DFT results

low-density amorphous SiO2, reaction Si-O + HCl → Si-Cl + H-O of one molecule with one Si-O bond, mean of representative bonds, n = 3
functional: PBE0-D3(BJ) on r2SCAN+rVV10 geometries
remark: barely checked against measurements; the glass is a bond-switching model; probably about 0.2 eV too low, to judge by coupled cluster on molecules
transition state energy E_TS (referenced to the free gas and pristine glass): 1.69 eV
energy barrier relative to the most stable pre-reaction complex at the bond: 2.04 eV

La2O3(0001) (hexagonal, hydroxylated, 10.0 OH/nm²), C atom (in C2H3O2; bonded to 2 O and C) of the adsorbed product of the step OH* + AcOH → OAc* + H2O, areal coverage of 0.83 per square nanometer
functional: HSE06 ΔSCF on r2SCAN+rVV10 geometries
remark: not checked against measurements; one of several forms of this termination; the surface is metastable, as it has a lower form; the product may have lower forms; a little less sure, as it converged slowly
C 1s core-level shift with respect to C bound to 2 O and another C in gaseous AcOH: -2.61 eV

borophosphosilicate glass (Si28B6P4O75, B:P:Si = 3:2:14), reaction P-O + CH3OH → P-OCH3 + H-O of one molecule with one P-O bond, one typical site, d(P–O) = 1.57 Å, ∠P–O–Si = 163°, attacked P coordination 4 O, leaving O coordination 1 P + 1 Si
functional: r2SCAN+rVV10
remark: the glass is a bond-switching model
ZPE correction to the energy of the reactant complex (relative to the isolated molecule and pristine glass): 0.07 eV
change in zero-point energy on reaction (from the free molecule and the empty glass): 0.10 eV

dissociation of adsorbed SiCl2F into adsorbed SiClF and Cl on Mo/Si-terminated tetragonal MoSi2(110)
functional: harmonic transition-state theory on RPBE//rev-vdW-DF2
log₁₀ of the forward rate constant k_f (s⁻¹) at 200 °C: 13.0
log₁₀ of the forward rate constant k_f (s⁻¹) at 300 °C: 13.1
log₁₀ of the forward rate constant k_f (s⁻¹) at 400 °C: 13.1
log10 k_b (s⁻¹ per site, unit coverages) at 300 °C: 10.7

reaction Cu(cyclo[CCHCHCHCH])(P(CH3)3)* → Cu(P(CH3)3)* + cyclo[CCHCHCHCH]* on Cu(111)
functional: harmonic transition-state theory on rev-vdW-DF2
remark: this method missed its lab check on barriers; an adsorbate's ring lies on the surface, and has nearly left its metal
log₁₀ of the forward rate constant k_f (s⁻¹) at 200 °C: 4.5
log₁₀ of the forward rate constant k_f (s⁻¹) at 300 °C: 6.1
log₁₀ of the forward rate constant k_f (s⁻¹) at 400 °C: 7.3

In-Ga-Zn oxide (amorphous, 10:1:1 metal atomic ratio), O atom (neighbours Ga at 2.06 Å (which has 4 O), In at 2.18 Å (5 O), In at 2.18 Å (6 O), In at 2.21 Å (6 O); 3.72 Å from the defect) at an O vacancy holding one H (charge -1; as H on metal; the missing O was bonded to 4 In; nearest metals In at 2.0 Å, In at 2.5 Å, In at 2.5 Å, Ga at 2.7 Å and In at 3.2 Å)
functional: LAK ΔSCF on r2SCAN geometries
remark: not checked against measurements; a learned potential made the glass; it may ionize in a larger cell; metals trap two of the electrons, and in HSE06 such forms are almost never as stable as charge +1; includes a lasting rearrangement of the glass; without the cell's charged background, about 0.2 eV higher per unit of positive charge
O 1s BE shift vs. mean O BE of the defect-free film: 0.23 eV

a shorted capacitor of polar (Pca21) HfO2 (001) between Mo(110) electrodes, 8 cation planes thick, bcc Mo strained to fit the film, abrupt single-domain model, polarization counted from cubic fluorite, with 1/2 O added for each outermost cation at its top interface, polarized away from the top interface
functional: LDA on r2SCAN+rVV10 geometries
remark: not checked against measurements; includes any change in the interface's reconstruction
energy relative to the stoichiometric interface (O2 reference at 0 K, uncorrected): -4.50 eV per O added

F-43m AlP containing 3.8×10²⁰ cm⁻³ of C_Al defects (1.56% of Al sites), periodic dopants in the neutral charge state, lattice vectors of the r2SCAN-relaxed undoped host, spin-orbit effects omitted
functional: LAK on r2SCAN geometries
remark: not checked against measurements
theoretical mean energy of the minority-spin in-gap impurity band above the valence band maximum: 2.12 eV
theoretical lowest energy of the in-gap impurity band in the minority-spin channel with respect to the valence band edge: 1.89 eV
theoretical E_top − E_VBM of the minority-spin in-gap impurity band: 2.19 eV
occupancy of the minority-spin in-gap impurity band: 3 %
dopant (C) contribution to the spin-minority defect band in the gap: 22 %
total projected weight on C's neighbors of the in-gap impurity states in the minority spin channel: 39 %

heavily arsenic-doped ZnTe (F-43m, 1.1×10²¹ dopant atoms/cm³ on 6.25% of the tellurium sites), periodic doping, neutral charge state, lattice vectors held at pristine r2SCAN+rVV10 values, SOC off
functional: r2SCAN
remark: not checked against measurements
E_VBM − E_F of the pure host at equal hole concentration with a homogeneous compensating background charge: 0.250 eV

clean (110) face of TiO2 in the rutile structure, surface Ti atom (bonded to 5 O, and to O of the adsorbate; 1.3 Å below the adsorbate-free surface's top heavy atom; one of 2 alike) beside reacted hexafluoroacetylacetone (enol) (split into C5HF6O2 (on Ti) and H (on O)), areal coverage of 0.87 per square nanometer
functional: HSE06 ΔSCF on r2SCAN+rVV10 geometries
remark: its lab check passed, but had no case like this; other products may be lower; less sure, as electrons probably drifted into a level that the hole pulls down; less sure for a transition metal in a compound
Ti 2p3/2 chemical shift referenced to the substrate's own Ti 2p3/2 line: 0.26 eV

polar orthorhombic (Pca21) ZrO2 with Sc on 6.25% of the cation sites and W on 3.12% of the cation sites, stress-free, one quasi-random Zr29Sc2WO64 cell, uniform polarization reversal with oxygen crossing the cation planes, through Pbcm
functional: r2SCAN+rVV10
V/N_cation at the transition state: 32.89 Å^3
theoretical E_gap (at the transition state): 2.94 eV

In-Ga-Zn oxide (amorphous, 4:1:1 metal atomic ratio), O atom (of a hydroxyl; neighbours In at 2.14 Å (which has 5 O), Zn at 2.21 Å (4 O), In at 2.27 Å (6 O); H at 0.984 Å; 0.98 Å from the defect) at interstitial H (charge -1; as a hydroxyl; nearest metals In at 2.4 Å, Ga at 2.5 Å, In at 2.5 Å, In at 2.6 Å and Zn at 2.7 Å)
functional: HSE06 ΔSCF on r2SCAN geometries
remark: a learned potential made the glass; it may ionize in a larger cell; metals trap two of the electrons, and in HSE06 such forms are almost never as stable as charge +1; includes a lasting rearrangement of the glass; without the cell's charged background, about 0.2 eV higher per unit of positive charge
O 1s BE shift vs. mean O BE of the defect-free film: 1.94 eV

the aqueous cleavage of the Si-Si bond of SiH(SiH3)2-SiH3 (a cluster model of silicon) by OH⁻, 3 further explicit waters, etchant at 1 mol/L, associative path
functional: r2SCAN-D4/SMD//B3LYP-D4
remark: this method missed its lab check
Gibbs free energy of TS2 (Si–Si bond cleavage) relative to the separated reactants at 25 °C: 58.8 kJ/mol

amorphous ternary oxide containing indium and zinc in a mole ratio of 2 to 1, O atom (bonded to 3 In and 1 Zn; 3.60 Å from the defect) at interstitial H (charge +1; as a hydroxyl; nearest metals Zn at 2.5 Å, In at 2.6 Å, In at 2.7 Å, In at 3.1 Å and Zn at 3.1 Å)
functional: r2SCAN
remark: such values missed their lab check; a learned potential made the glass; includes a lasting rearrangement of the glass
¹⁷O quadrupole coupling C_Q (eQV_zz/h): 2.41 MHz
quadrupolar asymmetry parameter η_Q: 0.27

amorphous ternary oxide containing indium and zinc in a mole ratio of 1 to 5, O atom (bonded to 1 In and 2 Zn; 3.16 Å from the defect) at an O vacancy holding one H (charge -1; as H on metal; the missing O was bonded to 2 In and 2 Zn; nearest metals Zn at 1.8 Å, Zn at 2.0 Å, In at 2.3 Å, In at 2.7 Å and Zn at 3.4 Å)
functional: HSE06 on r2SCAN geometries
remark: such values missed their lab check; a learned potential made the glass; it may ionize in a larger cell; metals trap two of the electrons, and in HSE06 such forms are almost never as stable as charge +1
¹⁷O quadrupole coupling C_Q (eQV_zz/h): 3.36 MHz

Si(100)-(2×1) with the dangling bond of every dimer atom saturated by one F, C atom (bonded to 3 H and N; C-N 1.45 Å; one of 4 alike) of intact adsorbed ZrCp(NMe2)3, areal coverage of 0.85 per square nanometer
functional: r2SCAN ΔSCF on r2SCAN+rVV10 geometries
remark: its lab check passed, but had no case like this; at best metastable, as a reacted form is lower
C 1s core-level binding energy (CLBE, from the surface's pre-adsorption vacuum level, aligned to one measured peak): 291.46 eV